DFT results

At the DFT (r2SCAN) level, an orthorhombic In5As3S3(010) slab (space group Pmm2) shows a specific surface energy of 0.55 J m⁻². At the DFT (r2SCAN) level, a Heusler CeCu2In(331) slab shows a specific surface energy of 1.25 J m⁻². At the DFT (r2SCAN) level, an orthorhombic Ta2NbPt3(102) slab (space group Pmma) shows a specific surface energy of 2.52 J m⁻². According to r2SCAN+rVV10, an antiperovskite Ca3TlN(111) slab has a specific surface energy of 1.05 J m⁻². According to DFT (r2SCAN), the (011) surface of SiCCl3F3 (space group P21/c) has a specific surface energy of 0.03 J m⁻². At the r2SCAN+rVV10 level, an orthorhombic La5Pb4(001) slab (space group Pnma) shows a specific surface energy of 0.97 J m⁻². According to DFT (r2SCAN), a tetragonal HfTaAl6(101) slab (space group P4/mmm) has a specific surface energy of 1.85 J m⁻². According to r2SCAN+rVV10, a ferroelectric LiNbO3(11-20) slab (space group R3c) has a specific surface energy of 1.40 J m⁻². According to DFT (r2SCAN), a cubic Ca4Ta6O19(100) slab (space group I23) has a specific surface energy of 0.99 J m⁻². At the DFT (r2SCAN) level, an orthorhombic Mg3RhSn(170) slab (space group Cmcm) shows a specific surface energy of 1.02 J m⁻². At the DFT (PBEsol) level, a hexagonal BaNbS3(11-20) slab (space group P63/mmc) shows a specific surface energy of 0.33 J m⁻². According to DFT (r2SCAN), the (11-1) surface of SnIrS (space group P21/c) has a specific surface energy of 1.30 J m⁻². According to DFT (r2SCAN), an orthorhombic Mn2CuAl3(151) slab (space group Cmmm) has a specific surface energy of 1.70 J m⁻². At the DFT (r2SCAN) level, an orthorhombic Mg16SbS15(100) slab (space group Fmm2) shows a specific surface energy of 0.72 J m⁻². At the DFT (r2SCAN) level, an orthorhombic Nd3Ag4Sn4(001) slab (space group Immm) shows a specific surface energy of 1.16 J m⁻². According to DFT (r2SCAN), a hexagonal Hf3Co2Au3(21-30) slab (space group P-62m) has a specific surface energy of 1.93 J m⁻². At the r2SCAN+rVV10 level, the (100) surface of Sc4C3 (space group Pm-3m) shows a specific surface energy of 1.40 J m⁻². At the DFT (r2SCAN) level, the (131) surface of Zr4SiC2 (space group Cmcm) shows a specific surface energy of 2.00 J m⁻². At the DFT (r2SCAN) level, the (221) surface of SrPd3O4 (space group Pm-3n) shows a specific surface energy of 1.52 J m⁻². At the DFT (r2SCAN) level, a chalcopyrite GaAlAs2(110) slab (space group I-42d) shows a specific surface energy of 0.78 J m⁻². According to DFT (r2SCAN), a tetragonal Ta5C4(001) slab (space group I4/m) has a specific surface energy of 1.95 J m⁻². At the DFT (r2SCAN) level, the (0001) surface of Cs2Zr(BO3)2 (space group R-3m) shows a specific surface energy of 0.07 J m⁻². At the DFT (r2SCAN) level, the (110) surface of B2 MgAg (space group Pm-3m) shows a specific surface energy of 0.95 J m⁻². At the r2SCAN+rVV10 level, the (11-1) surface of AsN9 (space group P21/c) shows a specific surface energy of 0.19 J m⁻².